Computed values

formula  case  method  remark  activation barrier for moving 10 Å from the ground-state site [eV]
an extra Co atom in amorphous InGaZnO4  charge +2, mean over cells  PBEsol on r²SCAN geometries  not checked against measurements; a learned potential made the glass; an electronic state is unsure  2.14
an extra Cu atom in amorphous Zn2SiO4  charge +1, mean over cells  HSE06 on r²SCAN geometries  not checked against measurements; a learned potential made the glass  1.35
interstitial Ir in a-SiCN:H with 39 at.% H  charge state +1, averaged over cells  r²SCAN  not checked against measurements; the glass is a bond-switching model; a lower path may be missing  4.09
one Ga interstitial in organosilicate glass (SiCOH) with one CH3 per Si  charge state +1, averaged over cells  r²SCAN  not checked against measurements; the glass is a bond-switching model  0.83
single interstitial Na atom in a-Si4O5N2  charge state +1, averaged over cells  PBEsol on r²SCAN geometries  not checked against measurements; a learned potential made the glass  0.88
an extra Ru atom in amorphous Ta2O5  charge 0, mean over cells  HSE06 on r²SCAN geometries  not checked against measurements; a learned potential made the glass  2.23
an extra Ga atom in organosilicate glass (SiCOH) with CH2 as a quarter of its bridges  charge +1, mean over cells  r²SCAN+rVV10 on r²SCAN geometries  not checked against measurements; the glass is a bond-switching model  0.70
an extra Cu atom in densified amorphous SiO2  charge 0, mean over cells  r²SCAN  not checked against measurements; the glass is a bond-switching model  0.99
single interstitial Bi atom in a-Al2O3  charge state +1, averaged over cells  r²SCAN+rVV10 on r²SCAN geometries  not checked against measurements; a learned potential made the glass; a lower path may be missing  4.53
single interstitial Co atom in a-HfO2  charge state 0, averaged over cells  r²SCAN+rVV10 on r²SCAN geometries  not checked against measurements; a learned potential made the glass; a lower path may be missing  1.95
isolated K atom dissolved in sp²-bonded a-BN  charge state +1, averaged over cells  PBEsol on r²SCAN geometries  not checked against measurements; the glass is a bond-switching model; the guest binds to a flaw of the glass in some cells; may be too low, as a lower state was found; a saddle is unconfirmed; a lower path may be missing  2.97
an extra Li atom in hydrogenated amorphous silicon carbonitride (SiCN:H) with 39% H  charge +1, mean over cells  DD-PBE0 on r²SCAN geometries  not checked against measurements; the glass is a bond-switching model  1.16
an extra K atom in amorphous In2O3  charge +1, mean over cells  r²SCAN  not checked against measurements; a learned potential made the glass  3.07
Cu interstitial in a-SiOCN with 11% H  charge state +1, averaged over cells  r²SCAN+rVV10 on r²SCAN geometries  not checked against measurements; the glass is a bond-switching model  1.28
single interstitial Li atom in a-MgSiO3  charge state +1, averaged over cells  r²SCAN+rVV10 on r²SCAN geometries  not checked against measurements; a learned potential made the glass  1.49
antimony interstitial in hydrogenated silicon nitride glass (SiN:H), 20 at.% hydrogen  charge state 0, averaged over cells  HSE06 on r²SCAN geometries  not checked against measurements; the glass is a bond-switching model; a lower path may be missing  3.94
an extra Li atom in amorphous Si2N2O  charge +1, mean over cells  DD-PBE0 on r²SCAN geometries  not checked against measurements; a learned potential made the glass; may be too low, as a lower state was found; the guest binds to a flaw of the glass in some cells  1.33
single interstitial Cd atom in a-Al2O3  charge state +2, averaged over cells  r²SCAN  not checked against measurements; a learned potential made the glass; a lower path may be missing  3.44
an extra Cu atom in amorphous La2O3  charge +1, mean over cells  DD-PBE0 on r²SCAN geometries  not checked against measurements; a learned potential made the glass; a lower path may be missing  2.50
single interstitial Al atom in a-Na2Si2O5  charge state 0, averaged over cells  r²SCAN  not checked against measurements; a learned potential made the glass; charge or spin leaves the guest in some cells; a saddle is unconfirmed; a lower path may be missing  4.00
one Ba interstitial in organosilicate glass (SiCOH) with one CH3 per Si  charge state +2, averaged over cells  DD-PBE0 on r²SCAN geometries  not checked against measurements; the glass is a bond-switching model; a saddle is unconfirmed  1.34
single interstitial Mo atom in a-HfAl2O5  charge state 0, averaged over cells  r²SCAN+rVV10 on r²SCAN geometries  not checked against measurements; a learned potential made the glass; a saddle is unconfirmed; a lower path may be missing  3.37
an extra K atom in amorphous SiBCN with 8% H  charge +1, mean over cells  r²SCAN+rVV10 on r²SCAN geometries  not checked against measurements; the glass is a bond-switching model; the guest binds to a flaw of the glass in some cells  1.50
an extra Al atom in porous organosilicate glass (SiCOH) with two methyl groups to three Si  charge +1, mean over cells  r²SCAN+rVV10 on r²SCAN geometries  not checked against measurements; the glass is a bond-switching model  3.59